First-principles data

crystal; symmetry; system; method; remark; result
LaCu2BiO2Te2; P4mm; neutral Te vacancy (site 2 of 2), 32-atom cell; DFT (r2SCAN); -; "mean outward shift of the defect site's first shell of neighbours -0.419 Å; largest shift of a host atom 0.419 Å"
ZnN6; C2; -; r2SCAN+rVV10; -; "calculated widest gap near the Fermi level 3.849 eV; calculated gap between filled and empty levels 3.849 eV"
AlIn3Se10; P1; -; r2SCAN+D3(BJ); -; electron effective mass 0.37 electron masses
Mo₃S₅Te; -; I incorporated on the S sublattice (site 3 of 5) in a sheet, 1 in 15; DFT (r2SCAN); doubtful; electron affinity 4.16 eV
hexagonal SrO (strontium oxide); P6₃/mmc, #194; (10-11) surface plane, 11.9 Å film; hybrid DFT (HSE06); -; ionization energy 5.25 eV
tetragonal yttrium disilicide; -; Ca incorporated on the Y sublattice, 1 in 10; DFT (r2SCAN); -; density of states within about 0.4 eV of the Fermi level 0.413 states/eV per atom
rhombohedral SrMg₂Ag₂Sn₂; R-3m, #166; neutral antisite Sr on the Mg sublattice, 28-atom cell; optB88-vdW; -; density of states within about 0.4 eV of the Fermi level 0.266 states/eV per atom
Rb4GeO4; P-1; -; MACE-MPA-0 (machine-learned potential); -; formation energy -1.71 eV per atom
monoclinic Pb₂Sn₂HgS₅(0 1 0) slab; Cm, #8; 6.2 Å film; HISS+SOC; -; calculated smallest direct gap 1.330 eV
rhombohedral Au₆CuSn₁₂(10-11) slab; R-3, #148; 7.7 Å film; DFT (r2SCAN); -; surface energy 0.56 J/m²
Ca2PtPd3Si4; P-4m2; neutral Pt-on-Pd antisite (5-fold site), 40-atom cell, from the pure elements; r2SCAN+SOC; doubtful: it includes the strain energy of another functional's geometry; formation energy -0.75 eV
tetragonal YMn₄Al₈; I4/mmm, #139; Fe incorporated on the Mn sublattice, 25% Fe; LAK; -; "density of states within about 0.4 eV of the Fermi level 0.439 states/eV per atom; spin polarisation near the Fermi level -32.00 %; net spin moment of the cell 9.974 μB; largest spin moment on one atom 3.142 μB"
Fe4CoAl2; R-3m; (0001) surface, 5.8 Å film; PBEsol+DMFT; -; "largest lasting moment of a d shell in the paramagnet 2.461 μB; largest instantaneous moment of a d shell 2.701 μB"
rhombohedral BaMgS₂O₈; R-3, #148; -; hybrid DFT (HSE06); -; formation energy -2.26 eV per atom
Ag3In4Sn; P3m1; Cd substituting for In (next to 3 Ag and 9 In), 1 in 16; DFT (r2SCAN); doubtful: the cells may differ in a second way, such as a distortion that only some of them made, so their differences needn't come from the stated change; "lattice constant a 3.172 Å; lattice constant c 20.94 Å; mean distance from the doped site to its 12 nearest neighbours 3.161 Å; change in volume per atom -0.305 %"
tetragonal YScZn₆; P4/mmm, #123; neutral Zn vacancy defect (next to 2 Sc, 4 Y and 8 Zn), 32-atom cell, from the pure elements; hybrid DFT (HSE06); doubtful: it includes the strain energy of another functional's geometry; formation energy 1.89 eV